| Formula | Symmetry | System | Functional | Remark | Result |
|---|---|---|---|---|---|
| anatase (titanium(IV) oxide) | - | Y_Ti center, charge +1, spin 1, about D2d symmetry, nucleus: O with 3 Ti at 1.92 to 1.99 Å, 2.68 Å from the atom with the most spin, mean of 8 alike | HSE06 | a lower, rearranged state exists; the sign means little, as η is near 1 | quadrupole coupling eQVzz/h of ¹⁷O 1.18 MHz; field-gradient asymmetry η 0.97 |
| α-quartz silicon(IV) oxide | P3₂21, No. 154 | Fe_Si center, charge -2, spin 2, about C2 symmetry, nucleus: O with 1 Si at 1.55 Å and 1 Fe at 1.95 Å, 1.95 Å from the atom with the most spin, mean of 2 alike | r²SCAN on HSE06 geometries | - | quadrupole coupling eQVzz/h of ¹⁷O -2.50 MHz; net spin on the atom (in its Voronoi cell) 0.075 electrons |
| ZrSiO₄ (zirconium(IV) silicate) | I4₁/amd, No. 141 | N_O center, charge 0, spin 1/2, about Cs symmetry, nucleus: O with 1 Si at 1.63 Å and 2 Zr at 2.13 to 2.29 Å, 2.83 Å from the atom with the most spin, mean of 2 alike | PBEsol on HSE06 geometries | the sign means little, as η is near 1 | quadrupole coupling eQVzz/h of ¹⁷O -2.32 MHz |
| monoclinic hafnium dioxide | - | Li_Hf center, charge -2, spin 1/2, about C1 symmetry, nucleus: O with 1 Li at 1.93 Å and 2 Hf at 1.95 to 2.02 Å, 2.81 Å from the atom with the most spin | r²SCAN on HSE06 geometries | this charge is never the stable one | quadrupole coupling eQVzz/h of ¹⁷O 1.49 MHz; net spin on the atom (in its Voronoi cell) 0.028 electrons |
| InGaZnO₄ (indium gallium zinc oxide) | P2/m, No. 10 | Al_Zn–Oᵢ, Ga and Zn ordered in rows, charge 0, spin 1/2, about C1 symmetry, nucleus: O with 1 Al at 1.79 Å, 1 Ga at 1.82 Å and 1 O at 2.05 Å, part of the defect and with the most spin | r²SCAN on HSE06 geometries | this charge is never the stable one | quadrupole coupling eQVzz/h of ¹⁷O -7.99 MHz; net spin on the atom (in its Voronoi cell) 0.506 electrons |
| wurtzite zinc monoxide | P6₃mc, No. 186 | Cu_Zn–V_Zn, charge +1, spin 2, about C1 symmetry, nucleus: O with 3 Zn at 2.00 to 2.02 Å, 3.87 Å from the atom with the most spin | r²SCAN on HSE06 geometries | the ground state is unsure; sensitive to the k-mesh | quadrupole coupling eQVzz/h of ¹⁷O -7.44 MHz; net spin on the atom (in its Voronoi cell) 0.595 electrons |
| sapphire (aluminium oxide) | - | Feᵢ center, charge 0, spin 1, about S6 symmetry, nucleus: O with 4 Al at 1.85 to 2.05 Å and 1 Fe at 2.13 Å, 2.13 Å from the atom with the most spin, mean of 6 alike | r²SCAN on HSE06 geometries | the sign means little, as η is near 1 | quadrupole coupling eQVzz/h of ¹⁷O 1.34 MHz |
| rocksalt magnesium monoxide | - | P_O center, charge 0, spin 1/2, about D3d symmetry, nucleus: O with 6 Mg at 2.06 to 2.15 Å, 3.08 Å from the atom with the most spin, mean of 6 alike | r²SCAN on HSE06 geometries | - | quadrupole coupling eQVzz/h of ¹⁷O 1.20 MHz; net spin on the atom (in its Voronoi cell) -0.003 electrons |
| ordered Hf₀.₅Zr₀.₅O₂ | Pc, No. 7 | V_O–V_O, polar orthorhombic phase, Hf and Zr in alternate (001) planes, charge +1, spin 1/2, on the O site with 1 Hf and 2 Zr at a mean 2.11 Å and the O site with 2 Hf and 2 Zr at a mean 2.19 Å, about C1 symmetry, nucleus: O with 2 Zr at 2.11 to 2.24 Å and 2 Hf at 2.20 to 2.24 Å, 4.54 Å from the atom with the most spin | r²SCAN on HSE06 geometries | - | quadrupole coupling eQVzz/h of ¹⁷O -0.74 MHz; net spin on the atom (in its Voronoi cell) 0.053 electrons |
| baddeleyite (zirconium oxide) | - | Cu_Zr center, charge 0, spin 1/2, about C1 symmetry, nucleus: O with 2 Zr at 2.08 to 2.11 Å and 1 O at 2.38 Å, with the most spin | r²SCAN on HSE06 geometries | - | quadrupole coupling eQVzz/h of ¹⁷O -12.1 MHz; net spin on the atom (in its Voronoi cell) 0.731 electrons |
| bixbyite In2O3 | Ia-3 | interstitial O, charge -1, spin 1/2, about C1 symmetry, nucleus: O with 4 In at 2.15 to 2.43 Å and 1 O at 2.23 Å, part of the defect and with the most spin | r²SCAN on HSE06 geometries | this charge is never the stable one | quadrupole coupling eQVzz/h of ¹⁷O -11.3 MHz; net spin on the atom (in its Voronoi cell) 0.618 electrons |
| beta-gallia | C2/m, No. 12 | Nᵢ center, charge +1, spin 1, about Cs symmetry, nucleus: O with 3 Ga at 1.84 to 1.92 Å, 2.69 Å from the atom with the most spin, mean of 2 alike | r²SCAN on HSE06 geometries | - | quadrupole coupling eQVzz/h of ¹⁷O 6.67 MHz; net spin on the atom (in its Voronoi cell) 0.032 electrons |